Crystal  Symmetry  Functional  Result
rhombohedral Rb2PbW3O12  R-3m, #166  DFT (r2SCAN)  electron effective mass 2.40 m_e
monoclinic Rb3Ca2USe6  C2/m, #12  r2SCAN+rVV10 shifted to the HSE06 gap  refractive index at 589 nm (perpendicular to the ab plane) 2.27; refractive index at 589 nm (at 6° from b) 2.39; refractive index at 589 nm (at 6° from a) 2.40
chalcopyrite magnesium germanium diarsenide  -  DFT (r2SCAN)  bulk modulus 60 GPa
hexagonal PtIn6Bi2  P-62m, #189  hybrid DFT (HSE06)  computed band gap 0.0 eV
triclinic C2H4CdN8O2  P-1, #2  r2SCAN+rVV10  electron effective mass 6.70 m_e
monoclinic K3ZrSe3  C2/m, #12  r2SCAN+rVV10  mean Bader basin volume (K) 23.7 Å³; mean Bader basin volume (Zr) 18.6 Å³; mean Bader basin volume (Se) 48.1 Å³
tetragonal Sr2MgGa2  P4/mbm, #127  DFT (r2SCAN)  computed band gap 0.0 eV
hexagonal Mg3Pd2AgIn3  P-62m, #189  DFT (r2SCAN)  permittivity at 633 nm (ε1) -14; permittivity at 633 nm (ε2) 11